compound; space group; case; functional; remark; result
pristine Cu(111) after an uptake of 4.6 S atoms nm⁻²; -; recoil ejection of S from the surface, kick along the outward normal to the S atom, which has 3 S-Cu bonds to the surface and is outermost, 0.66 nm² cell at 0 K, one trajectory after a recoil of 4.938 eV; r2SCAN molecular dynamics; -; "upward displacement of the S atom at 9.9 fs 0.52 angstrom; upward displacement of the S atom at 22.65 fs 1.04 angstrom; upward displacement of the S atom at 41.25 fs 1.56 angstrom; upward displacement of the S atom at 66.42 fs 2.03 angstrom; upward displacement of the S atom at 108.89 fs 2.53 angstrom"
NbN; P-6m2; V_Nb–F complex, F next to 2 Nb and 4 N; DFT-r2SCAN; -; "closest F-Nb contact 2.02 angstrom; closest F-N contact 2.32 angstrom; F offset from the closest perfect-lattice Nb position (a vacancy) 1.24 angstrom"
Rh; Fm-3m; cleavage along the (311) plane, cut between atomic planes 1.15 Å apart; r2SCAN+rVV10 on r2SCAN geometries; "not checked against measurements; r2SCAN probably overstates the clean faces' magnetism"; "relaxed W_sep (1×1 cell, total for the two surfaces) 6.17 J m-2; ideal work of separation W_sep to create two unrelaxed surfaces 6.40 J m-2; maximum traction under rigid separation (estimated at the r2SCAN peak-traction opening) 35.7 GPa"
solid Ti(C12H21Si)2 (C12H21Si has SMILES Cc1c(C)c([Si](C)(C)C)[c-](C)c1C); -; molecular crystal, space group Cmce, 2 formula units per primitive cell; rev-vdW-DF2; -; "density 1.158 g/cm3; smallest lattice constant 11.144 angstrom; median(a, b, c) 13.992 angstrom; longest unit-cell edge 15.984 angstrom"
bare Ir(111) slab; -; "surface Ir atom (bonded to 9 Ir, and to C of the adsorbate; 0.2 Å above the adsorbate-free surface's top heavy atom) beside the adsorbed product of the step Ni(CO)4 → Ni(CO)3* + CO*, coverage 0.98 per nm²"; r2SCAN ΔSCF on r2SCAN+rVV10 geometries; "its lab check passed, but had no case like this; the product may have lower forms"; "Ir 4f7/2 core-level binding energy relative to EF (calibrated against one experimental peak) 61.03 eV; XPS chemical shift of Ir 4f7/2 from the substrate component 0.22 eV; Ir 4f7/2 XPS shift due to initial-state effects, measured from the substrate's own peak -0.11 eV; final-state contribution to the Ir 4f7/2 core-level shift relative to the substrate peak 0.33 eV"
Hf0.5Zr0.5O2 (Pca2₁) doped with Ti at 12.5% of the cation sublattice; -; (001) film at -2% biaxial strain, one quasi-random Hf14Zr14Ti4O64 cell, single domain, axis 1 the long one and 3 along the polarization as counted from fluorite; DFT-r2SCAN; not checked against measurements; "second-order elastic constant C44 90 GPa; second-order elastic constant C55 92 GPa; second-order elastic constant C66 141 GPa"
SiMe3(NMe2) adsorbed on α-quartz SiO2(10-10) with 7.6 vicinal silanols per nm²; -; coverage 0.76 per nm², reacted: SiC5H16N (with H from the surface, unbound); r2SCAN+rVV10; "this method missed its lab check; other products may be lower"; ΔE_ads, reactive, from the gas phase (exothermic < 0) -1.04 eV
Si3N4-covered Si(111); -; "N atom (bonded to 1 H at 1.02 Å and 2 Si at 1.71 to 1.76 Å; 2.9 Å from the defect's centre; 5.6 Å into the amorphous Si3N4 from the other interface) at an N vacancy (charge +1; 3.6 Å into the amorphous Si3N4 from the interface) in a stack"; PBEsol ΔSCF on HSE06 geometries; "atoms' shifts narrowly missed their lab check; one small model of the interface; atoms move off their sites"; "change in the same atom's N 1s binding energy on introducing the defect 0.97 eV; initial-state part of the defect-induced N 1s BE shift (same atom, with vs. without the defect) 0.97 eV; final-state (screening) contribution to the N 1s binding energy shift relative to the same atom in the defect-free structure 0.00 eV"
reaction Mo(acac)3* + H* → Mo(acac)2* + Hacac* on Mo(110) precovered with 9.1 H per nm²; -; 1.75 nm² cell, Hacac: acetylacetone (enol), acac: acetylacetonate; harmonic transition-state theory on rev-vdW-DF2; "this method missed its lab check on clean surfaces' barriers; the barrier may be too low, as DFT didn't follow the whole path; DFT didn't follow the whole path; may be too fast, as any rise to the separated fragments isn't counted"; "log10 of the site-normalized forward rate constant in s⁻¹ at unit coverages, 200 °C -16.6; log10 of the site-normalized forward rate constant in s⁻¹ at unit coverages, 300 °C -11.4; log10 of the site-normalized forward rate constant in s⁻¹ at unit coverages, 400 °C -7.7"
Hf(0001)/w-Zn0.67Mg0.33O(0001)/Hf(0001) junction in short circuit; -; 8 cation planes thick, ordered alloy with zigzag chains of the rarer cation, hcp Hf strained to fit the film, single domain, planes counted from the interface that the polarization points away from; r2SCAN+rVV10; "not checked against measurements; an interface reacted"; "average Bader charge of the cations in cation plane 1 0.19 e; average Bader charge of the cations in cation plane 2 1.40 e; average Bader charge of the cations in cation plane 3 1.40 e; average Bader charge of the cations in cation plane 4 1.41 e; average Bader charge of the cations in cation plane 5 1.41 e; average Bader charge of the cations in cation plane 6 1.41 e"
MoSi2; I4/mmm; H interstitial defect, most stable site, H next to 2 Si and 2 Mo; DFT-r2SCAN; -; "energy quantum of the softest of the three localised hydrogen vibrations with the host held fixed 124 meV; H LVM energy (middle of 3 modes, fixed host) 143 meV; vibrational quantum hν of H in a rigid host (stiffest of three modes) 163 meV"
a-InGaZnO (In:Ga:Zn = 3:1:2); -; "O atom (bonded to 4 In and 1 Zn; to 3 In and 1 Zn without the defect; 3.10 Å from the defect) at an O vacancy holding two H (charge +2; as one H on metal and a hydroxyl; the missing O was bonded to 4 In; nearest metals In at 2.1 Å, In at 2.3 Å, In at 2.3 Å, In at 2.6 Å and Ga at 3.5 Å)"; LAK on r2SCAN geometries; "such values missed their lab check; a learned potential made the glass"; C_Q(¹⁷O) 1.83 MHz
alpha-Al2O3; R-3c; interstitial Al, net spin 0 μB at charge +3 and 1 μB at charge +2; DD-r2SCAN; one charge is never the lowest (negative U); "configuration-coordinate difference ΔQ between the q = +3 and q = +2 equilibrium geometries 2.87 amu^½ Å; largest single-atom relaxation between charge states +3 and +2 0.30 angstrom"
reaction Ti(N(CH3)2)3Cp(NH)* → Ti(N(CH3)2)3(Cp)* + NH* on N/Ti-terminated TiN(100); -; -; RPBE//rev-vdW-DF2; this method puts whole depositions too far uphill; ΔE of reaction with adsorbates at infinite separation 0.71 eV
zinc-blende GaAs; F-43m; N on As's site next to Si on Ga's site, in its lowest form at each charge; DD-r2SCAN; the pair may not be bound; "E(+/−) - E_VBM 1.14 eV; pressure coefficient of the energy separation from the VBM up to the (+1/-1) level 22 meV/GPa; pressure coefficient of the energy separation from the (+1/-1) level up to the CBM 91 meV/GPa"
gas-phase dissociative electron attachment e⁻ + SbH(NEtMe)2 → Sb(NEtMe)2 + H⁻; -; -; B2GP-PLYP-D3(BJ)//ωB97X-D3(BJ); not checked against measurements; thermochemical reaction threshold ΔE(0 K) 2.12 eV
rhombohedral AlLaO3; R-3c; H interstitial defect next to Si incorporated on the Al sublattice, charge 0, C1 symmetry; PBEsol at r2SCAN's lattice; may depend on the cell's size and k-points; "length of the defect's H-Al bond 1.842 angstrom; average Si–O bond length over 2 bonds to the defect Si 1.770 angstrom"
heavily doped InGaZnO4 (R3m) in which 1.4×10²¹ cerium atoms per cm³ replace 11.1% of the zinc atoms; -; crystal with Ga and Zn in separate layers, periodic array of neutral dopants, at the undoped r2SCAN lattice, no spin-orbit coupling; HSE06 on r2SCAN geometries; "not checked against measurements; unreliable, as the coarse k-mesh may polarize the carriers falsely"; "valence-band-edge spin splitting ΔEv (minority − majority) 0.001 eV; CB edge exchange splitting (minority spin minus majority spin) -0.001 eV"
NH2-functionalized Si(100)-(2×1) with one NH2/H pair on each dimer, identically oriented throughout the row; -; reaction N-H* + SiH3(NiPr2) → N-SiH3* + HNiPr2 (first ligand exchange), 1.18 nm² cell; transition-state theory on r2SCAN+rVV10; this method missed its lab check on barriers; "log10 of the first-order rate constant in s⁻¹ for barrier crossing from the adsorbed state at 100 °C 0.9; log10 of the first-order rate constant in s⁻¹ for barrier crossing from the adsorbed state at 200 °C 3.1; log10 of the first-order rate constant in s⁻¹ for barrier crossing from the adsorbed state at 300 °C 4.6; log10 of the first-order rate constant in s⁻¹ for barrier crossing from the adsorbed state at 400 °C 5.6"
amorphous indium-zinc oxide (1:5 In:Zn); -; "O atom (bonded to 3 In and 1 Zn; 3.00 Å from the defect) at interstitial H (charge -1; as H on metal; nearest metals Zn at 1.7 Å, Zn at 1.7 Å, Zn at 2.1 Å, Zn at 2.6 Å and In at 3.1 Å)"; DFT-r2SCAN; "not checked against measurements; a learned potential made the glass; usually not the lowest form at this charge; without the cell's charged background, about 0.2 eV higher per unit of positive charge; with the core hole its sign may differ"; "O 1s binding energy shift in the initial-state approximation, relative to the O mean in the pristine film 0.16 eV; initial-state O 1s core-level binding energy shift relative to the same atom in the defect-free structure 0.27 eV"
a-InGaZnO (In:Ga:Zn = 4:2:3); -; "O atom (neighbours Zn at 2.01 Å (which has 5 O), In at 2.11 Å (5 O), In at 2.12 Å (5 O), Ga at 2.15 Å (5 O); 2.77 Å from the defect) at an O vacancy (charge +2; the missing O was bonded to 2 In and 1 Ga; nearest metals In at 2.3 Å, In at 2.3 Å, Ga at 2.4 Å, Zn at 2.6 Å and Zn at 3.4 Å)"; LAK with a full core hole on r2SCAN geometries; "such values missed their lab check; a learned potential made the glass"; "E_onset(with defect) − E_onset(without defect) for the same atom's O K-edge absorption 0.05 eV; change in oxygen K-edge X-ray absorption centroid energy from that of the same atom without the defect 0.13 eV"
InP; F-43m; ordered alloy with As substituting for 1 of 8 P atoms, neutral In8P7As cell of symmetry F-43m, in shear on (111) along [11-2], other stresses relaxed; DFT-r2SCAN; -; "true (Cauchy) shear stress when sheared by 21% 3.65 GPa; true (Cauchy) shear stress when sheared by 24.5% 3.96 GPa; true (Cauchy) shear stress when sheared by 28% 4.21 GPa; true (Cauchy) shear stress when sheared by 31.5% 4.41 GPa; true (Cauchy) shear stress when sheared by 35% 4.54 GPa; true (Cauchy) shear stress when sheared by 38.5% 4.57 GPa"
uncovered Ge(100)-p(2×2) with buckled surface dimers; -; reaction SiH(NMe2)3 → SiH(NMe2)2* + NMe2* (dissociative adsorption), 1.28 nm² cell; HSE06-D3(BJ)//r2SCAN+rVV10; "r2SCAN+rVV10 missed its lab check on barriers; a higher saddle may lie on the way"; "Ea (relative to the adsorbed state) 0.98 eV; ETS − E(separated reactants) -0.66 eV; Ea,rev 0.77 eV; energetic span of the reaction path (largest rise from any state to a later one) 0.98 eV"
the reaction SiH2Cl2* → SiH2Cl* + Cl* on Si-terminated tetragonal WSi2(112) precovered with 8.0 Cl per nm²; -; 1.24 nm² cell; rev-vdW-DF2; "this method missed its lab check on clean surfaces' barriers; the layer has a lower arrangement that the search missed; the barrier may be too high, as the path starts above the reactants' lowest state; the surface itself rearranges; counts from the reactant's rearranged layer; the top may be too high, as its layer is in a higher form than the reactant's; may include a further rebuilding of the surface"; "apparent activation energy relative to the gas-phase reactant 1.91 eV; transition-state energy relative to that on the clean surface, both referenced to the gas phase 1.81 eV"
GaN; -; Sn incorporated on the Ga sublattice next to B incorporated on the Ga sublattice, charge +1, C1 symmetry, local vibrational mode: the 5th highest of 7, in a phonon gap; DFT-r2SCAN; -; "KE(defect B)/KE(mode) 0.23; modal KE fraction (N neighbour, 1.63 Å from defect B) 0.21; modal KE fraction (N neighbour, 1.65 Å from defect B) 0.20; modal KE fraction (N neighbour, 1.67 Å from defect B) 0.14; modal KE fraction (N neighbour, 1.70 Å from defect B) 0.04; tilt of the defect B atom's oscillation direction away from the c-axis 84 °"
Σ9(221)[1-10] STGB in CsCl-type NiAl with Co substituted for Al; -; 4.06 solute atoms per nm²; PBEsol + Landauer transport; "the same calculation in r2SCAN missed its lab check on pure metals' clean boundaries; a lower structure may exist; the functionals differ widely on the added resistance; what a magnetic solute adds depends strongly on the functional; may not be converged"; "additional specific resistance due to the solute 0.070 fΩ m²; Sharvin-corrected specific resistance 1.13 fΩ m²; electron reflection coefficient R (mean) 54.7 %; G/A (Landauer) 0.4825 ×10¹⁵ S/m²"
Y on Ta's site in amorphous Ru37Ta37N26; -; mean over sites; PBEsol on r2SCAN geometries; "not checked against measurements; a learned potential made the glass; some hops differ from the host atom's; only 2 sites gave a value; sites were chosen for an easy hop of the host's atom"; "binding energy with an adjacent tantalum vacancy, positive when binding is favorable -0.10 eV; vacancy-hop activation energy relative to Ta self-diffusion (migration barrier difference minus binding energy) -1.08 eV"
atomic oxygen (one atom) on free-standing pristine ML 1H-WSe2; -; where it lands; r2SCAN+rVV10; -; "distance to the membrane center plane 3.18 angstrom; partial charge on O (Bader) -0.93 e; m_O within the PAW augmentation sphere 0.00 Bohr magnetons; distance d(O–Se) from the guest O to the sheet's closest Se 1.66 angstrom; max. atomic displacement (sheet) 0.16 angstrom; net spin magnetisation 0.00 Bohr magnetons"
a free-standing (011) film of 8 cation layers cut from polar orthorhombic (Pca21) HfO2; -; polar axis c, with 1 × (O²⁻ added on the positive face and O²⁻ taken off on the negative face) per 37 Å² cell; r2SCAN+rVV10; "not checked against measurements; includes the effect of the field from its faces' net charge; the bare film is only metastable; it may have no barrier to the lower form; only metastable"; energy change relative to the bare film per pair of surface charges added (negative = favorable) 0.005 eV
wet-etch reaction in which liquid water breaks the Si-Si bond of silicon modeled as a SiH2(SiH3)-SiH3 cluster; -; 4 further explicit waters, in pure water, direct path with no adduct; ωB97M-V/C-PCM//B3LYP-D4; "this method missed its lab check; the change with temperature is unreliable"; "lg(k/s⁻¹) per bond from Eyring theory in pure H2O at 80 °C -9.6; lg(k/s⁻¹) per bond from Eyring theory in pure H2O at 160 °C -7.0"
Hf(CH3O) on Si-terminated HfSi(210) (b < c < a setting); -; -; rev-vdW-DF2; this method missed its lab check; formation energy w.r.t. Hf(s) + CH4(g) + H2O(g) + H2(g) 0.11 eV
Ga–N bond scission in GaCl2(H2O)-NHGa(OH)2(H2O), a molecular model of GaN, via acidic hydrolysis with H3O⁺ in water; -; 3 further explicit waters, etchant at 1 mol/L, hydrolysis; r2SCAN-D4/SMD//B3LYP-D4; "this method missed its lab check; includes the metal's uptake of water; the metal may hold too few waters; forms with a further bridge, which can be much lower, were left out"; "Gibbs free energy of association of the separated reactants into the reactant complex at 25 °C -15.8 kJ/mol; free energy barrier to Ga–N bond breaking measured from the isolated reactants at 25 °C 54.5 kJ/mol; Gibbs free energy of the product complex relative to the separated reactants at 25 °C -47.2 kJ/mol"